DFT results

| Formula | Symmetry | System | Method | Remark | Result |
|---|---|---|---|---|---|
| B2 RuTi (110) | Pm-3m | terminated by RuTi over RuTi | r²SCAN | - | surface energy γ 2.81 J/m^2 |
| MgSi2B12 | Pnma | B vacancy, site 4c at 0.35 0.25 0.35, in the growth that favours it most | r2SCAN with HSE06 band edges | - | E_form (EF at midgap) 3.37 eV |
| LiNbO3-type zinc metagermanate | R3c | Ge_Zn | HSE | further charges may be stable | (+/2+) level relative to the valence band maximum 3.63 eV; (+/2+) level's depth below the conduction band minimum 0.05 eV; (0/+) level relative to the valence band maximum 3.67 eV; (0/+) level's depth below the conduction band minimum 0.01 eV |
| Nb3Cr3C | Fd-3m | (110) surface, ending in half a plane of Cr over Nb2Cr3C | r²SCAN | - | work function 3.95 eV |